DFT results

| crystal | space group | case | theory | remark | work function [eV] |
|---|---|---|---|---|---|
| (100) Mn₂Zr₂CGe₂ surface | I4/mmm, no. 139 | 3.8 Å thick film | DFT (r2SCAN) | - | 3.73 |
| SiTe | - | Al substituting for Si in a sheet, 1 in 18 | r2SCAN+D3(BJ)-ATM | doubtful | 4.55 |
| HfZrN2 | P63/mmc | (11-20) surface, 4.8 Å film | DFT (PBEsol) | - | 3.27 |
| BaPtZnIn | R3m | (11-20) surface, 6.7 Å film | hybrid DFT (HSE06) | - | 2.84 |
| Ba4SrAu | P21/m | (010) surface, 16.7 Å film | r2SCAN+D3(BJ)-ATM | - | 2.30 |
| Zr5In3 | - | (110) film, about 8 Å thick ({101} on the underlying tetragonal axes), with Sn for the outermost In | HSE12 | - | 4.08 |
| CaNi₂P₄ (calcium nickel phosphide) | Fddd, no. 70 | (010) face, 4.6 Å thick film | WC | doubtful | 3.83 |
| GdCuIn intermetallic | P6̄2m, no. 189 | (101̄0) face, 6.4 Å thick film | DFT (PBEsol) | - | 3.10 |
| Ba2LaRh | P4/nmm | (101) surface, 4.0 Å film | DFT (PBEsol) | - | 2.47 |
| ZrAuZn2 | F-43m | (110) surface, 4.5 Å film | hybrid DFT (HSE06) | - | 4.20 |
| Ag₃Cu intermetallic | - | slab model of the (110) surface, thickness ≈ 8 Å, indexed as {100} in the underlying cubic cell, Au substituted for the outermost Ag | hybrid DFT (HSE06) | - | 4.61 |
| CoCu₂ intermetallic | P2/m, no. 10 | (001) face, 12.3 Å thick film | DFT (r2SCAN) | - | 4.88 |